Task: estimate the r2SCAN+rVV10 result for a full inhibitor layer of butanoic acid (bound by nPrCOOH → C4H7O2* + ½ H2) on bare TiN(100) (1.78 nm² cell, 5.6 molecules per nm²) (remark: its electronic state is in doubt).
Answer: mean interatomic distance of the O-Ti bonds to the surface 2.05 Å, mean q<sub>B</sub> of the largest adsorbed fragment of each molecule -0.69 e and difference in cell dipole moment, inhibited minus uninhibited surface (positive if its positive end points outward) -0.32 e Å